Simulation summary

4H-SiC (P63mc), F on C's site next to Ti on Si's site, 4H polytype, charge +3, C1 symmetry; HSE06 at r2SCAN's lattice; length of the shortest F–Si bond at the defect center: 1.918 Å
amorphous InGaZnO4, O atom (bonded to 3 Ga at 1.85 to 1.90 Å), defect-free, quenched sample 2; LAK on r2SCAN geometries (remark: such values missed their lab check; a learned potential made the glass); C_Q(¹⁷O): 3.70 MHz
clean (100) facet of TiN, ordered monolayer of the sulfonic acid C12H26O3S (R-SO3H → RSO3* + ½ H2, R = dodecyl), molecular coverage 3.2 nm⁻², 2 per periodic cell; BEEF-vdW on rev-vdW-DF2 geometries (remark: this kind of calculation missed its lab check; such changes were mostly too negative); work function shift ΔΦ on coating: 1.06 eV
the aqueous cleavage of the Si-O bond of Si(OH)F2-OSiH3 (a cluster model of SiO2) by water (helped by NH4⁺), 3 further explicit waters, etchant at 1 mol/L, associative path; r2SCAN-D4/SMD//B3LYP-D4 (remark: this method missed its lab check; in ωB97M-V/SMD it lies below a neighboring minimum, so is no barrier from that side); Gibbs energy ΔG of transition state 2 (transfer of hydrogen) relative to the infinitely separated reactants at 25 °C: 22.4 kJ/mol; Gibbs free energy of TS3 (H transfer) relative to the separated reactants at 25 °C: 35.9 kJ/mol; free energy of the Si–O bond-breaking transition state TS4 relative to the isolated reactants at 25 °C: 44.4 kJ/mol
fourth intermediate in the aqueous cleavage of the Si-N bond of Si(NH2)3-N(SiH3)2 (a cluster model of silicon nitride) by HF with H3PO4, 3 further explicit waters, etchant at 1 mol/L, its parts already together, associative path; at this point: adduct; B3LYP-D4/C-PCM; Si–N distance to the leaving group: 2.000 Å
dissociation of aqueous [Si(C6H5O2)(OH)3] into H⁺ and [Si(C6H4O2)(OH)3]⁻, ligand, in any protonation state: catecholate; r2SCAN-D4/SMD//B3LYP-D4 with 12 explicit outer waters (remark: the same calculation in ωB97M-V/SMD missed its lab check; the method's mean absolute error on like measurements is 2.6 log units); acid dissociation constant (pKa) at 25 °C: 2.9
a-SiO2 with a surface OH coverage of 4.1 per nm², reaction O-H* + MoO2Cl2 → O-MoO2Cl* + HCl at a full inhibitor layer of bis(dimethylamino)dimethylsilane (bound by SiMe2(NMe2)2 + H* → SiC4H12N* + C2H7N; 2.1 per nm²), A = 1.45 nm², P = 10 Pa; transition-state theory on r2SCAN+rVV10 (remark: not checked against measurements; one patch of a glass that a learned potential made; the slab has a lower form; with estimated vibrations); activation energy of the reaction from the adsorbed state, from the local Arrhenius slope at 400 °C: 0.86 eV; log10(A / s⁻¹) for the reaction from the adsorbed state at 400 °C: 13.2; log10 of the surface reaction rate constant relative to the adsorbed state, k in s⁻¹, T = 400 °C: 6.8; log10(k_rev/s⁻¹) at 400 °C: 11.2; log10 of the reactive sticking coefficient at 400 °C: -4.3
HfO2 in the monoclinic P21/c phase, La substituting on 6.25% of cation sites and F on 3.12% of anion sites, no applied stress, one SQS realization with cell contents Hf30La2O62F2; HSE06 on r2SCAN+rVV10 geometries (remark: not checked against measurements); shift of the highest occupied level from its position in the polar Pca2_1 phase, using anion alignment: 0.01 eV; conduction-band offset relative to the polar Pca21 phase (anion-aligned): -0.25 eV
dissociative electron attachment to gas-phase N2H2 yielding H⁻ and N2H, parent molecule: diazene; r2SCAN-D4//ωB97X-D3(BJ) (remark: not checked against measurements); thermodynamic threshold energy at 0 K: 1.75 eV
second intermediate in the aqueous oxidation of the Ge-Si bond of Ge(OSiH3)(SiH3)2-SiH3 (a cluster model of SiGe under its native oxide) by HO2⁻, 3 further explicit waters, etchant at 1 mol/L, multistep oxidation; at this point: with the bond whole; ωB97M-V/SMD//B3LYP-D4; Ge–Si(leaving group) Wiberg bond index: 0.42; IAO partial charge of the central Ge: 0.07 e; q_IAO(leaving Si): 0.83 e
dissociation of adsorbed Al(CH3) into adsorbed Al and CH3 on the Rh(111) surface; r2SCAN+rVV10//rev-vdW-DF2 (remark: the same calculation in rev-vdW-DF2 missed its lab check; the slab's lower magnetic state isn't used); Ea from the adsorbed reactant: 0.98 eV
Si2H6/Si(100)-(2×1)-Cl (one Cl bonded to each dimer atom), undissociated, 0.85 molecules/nm²; ωB97M-V//r2SCAN+rVV10 (remark: not checked against measurements; at best metastable, as a reacted form is lower in r2SCAN+rVV10); energy of adsorption, negative when adsorption is favorable: -0.27 eV
aqueous conversion of [Si(C3H2O4)(C3H3O4)(OH)(H2O)2] (octahedral, singlet, ligand bound by 3 carboxyl O, protonated at carboxyl O) to [Si(C3H2O4)2(H2O)2] (octahedral, singlet, ligand bound by 4 carboxyl O), balanced by liquid water; ligand, in any protonation state: malonate; ωB97M-V/SMD//B3LYP-D4 with no outer waters (remark: not checked against measurements); standard Gibbs free energy change at 25 °C: -7.5 kJ/mol
an isolated pair of neutral B and Sn atoms, lowest electronic state found, head-on collision, by centre-of-mass energy; scalar-relativistic ωB97M-V (remark: not checked against measurements); distance of closest approach r0 at E = 1000 eV: 0.399 Å; distance of closest approach r0 at E = 3000 eV: 0.2527 Å
reaction [NbO(OH)3(H2O)2] + H2O2 ⇌ [NbO(O2)(OH)(H2O)3] + H2O in aqueous solution, ligand, in any protonation state: peroxide; LC-ωPBE-D3(BJ)/SMD//B3LYP-D4 with no outer waters (remark: not checked against measurements, and ωB97M-V/SMD's mean absolute error on binding constants is 8.1 log units); log10(Keq) at T = 25 °C: 2.5
dissociative (e,2e) reaction of gas-phase YCl3(PH3) leading to neutral YCl2(PH3) and the Cl⁺ ion; B2GP-PLYP-D3(BJ)//ωB97X-D3(BJ) (remark: not checked against measurements); thermodynamic threshold energy at 0 K: 18.71 eV
N2 on the mixed aluminum/nickel-terminated NiAl (110) surface; rev-vdW-DF2; ΔZPVE on adsorption: 0.05 eV; Bader charge on the adsorbate (net): -0.23 e; Δφ on adsorption at 0.94 nm² per adsorbate: 0.01 eV; upper end of the adsorbate's harmonic vibrational spectrum: 2159 cm⁻¹
fluorinated monoclinic ZrO2(-111), with 18.0 F per nm², ligand transfer F* + AlCl(CH3)2 → CH3* + AlFCl(CH3), which hands CH3 to a top Zr atom (originally bonded to 5 F and 3 O), 1.33 nm² cell; r2SCAN+rVV10 (remark: the starting site has a lower form; the surface is metastable, as it has a lower form); equilibrium length of the newly formed C-Zr bond in the optimized product structure: 2.20 Å
Ge(100)-(2×1) with one Cl on each dimer atom, with adsorbed AlMe3, undissociated, 0.78 molecules/nm²; RPA+rSE@PBEsol//r2SCAN+rVV10 (remark: not checked against measurements; counts from the monomer, though the vapour can be largely dimers; at best metastable, as a reacted form is lower in r2SCAN+rVV10); energy of adsorption, negative when adsorption is favorable: -0.41 eV
reaction Ru(acac)(CO)* → Ru(acac)* + CO* on Ru(10-11), acac: acetylacetonate; rev-vdW-DF2 (remark: this method puts whole depositions too far uphill; close to its periodic image, so may depend on the cell's size); ΔE_rxn (species adsorbed separately): 0.08 eV
amorphous Si3N4 with 4.3 NH2 and 4.3 NH per 100 Å² of surface, reaction Mo(cht)(CO)3 → Mo(cht)(CO)2* + CO (Mo(cht)(CO)3 = tricarbonyl(cycloheptatriene)molybdenum) at a full inhibitor layer of acetylacetone (enol) (bound by Hacac + NH2* → C5H7O2* + NH3; 3.4 per nm²), less one molecule per cell,, A = 1.16 nm², P = 10 Pa; transition-state theory on rev-vdW-DF2//r2SCAN+rVV10 (remark: not checked against measurements; from a constrained structure, not a true saddle; its edge-sharing tetrahedra may be unusually reactive; one patch of a glass that a learned potential made; the slab has a lower form; with estimated vibrations); log10 of the surface reaction rate constant relative to the adsorbed state, k in s⁻¹, T = 250 °C: -17.9
substitutional Ti on Co sites at the Σ11 (113)[1-10] STGB in fluorite CoSi2, 2.13 solute atoms/nm²; LAK + Landauer transport (remark: the same calculation in r2SCAN missed its lab check on pure metals' clean boundaries; the solute changed the boundary's structure; may not be converged); excess specific resistance relative to the clean boundary: 0.26 fΩ m²; resistance–area product (RA): 2.32 fΩ m²; ⟨R⟩, average electron reflection probability: 64.8 %; area-normalised Landauer conductance, G/A: 0.2797 ×10¹⁵ S/m²
bare Cu(111), bis(ethylcyclopentadienyl)ruthenium adsorbed on a full inhibitor layer of benzotriazole (bound by benzotriazole → C6H4N3* + ½ H2; 4.7 per nm²), less one molecule per cell,, 1.48 nm² cell; optB88-vdW//r2SCAN+rVV10 (remark: not checked against measurements); E_ads of the molecule (negative = bound): -0.78 eV
a-Al2O3 with a surface OH coverage of 7.2 per nm², reaction O-H* + Si(nBu)(OH)3 → O-Si(nBu)(OH)2* + H2O (Si(nBu)(OH)3 = butyltrihydroxysilane), slab cell with a surface area of 1.11 nm²; ωB97M-V//r2SCAN+rVV10 (remark: r2SCAN+rVV10 missed its lab check on barriers; a lower path may exist; one patch of a glass that a learned potential made; the saddle covers only part of the step; the slab has a lower form); ΔE‡ (from the adsorbed state): 1.27 eV; ΔE‡ relative to the separated reactants: -0.75 eV